Simulation summary

compound, symmetry, functional, remark, transverse sound velocity v_t of the polycrystalline aggregate [km/s], Debye characteristic temperature from elastic data [K]
TaCrMo4C4, P2/m, MACE-MPA-0 (machine-learned potential), -, 3.502, 518.1
trigonal Ba3Mg4Sb6Zn2, "P31m, #157", PET-OMat-S (machine-learned potential), -, 2.115, 220.1
tetragonal Au3Cu6Pd2Pt, "I4mm, #107", EAM (force field), doubtful: it relaxed to a cell whose proportions differ from the given one's by over 8%, 1.697, 237.7
trigonal Fe2O6Sr, "P-31m, #162", r2SCAN meta-GGA, not the ground state, 3.372, 484.9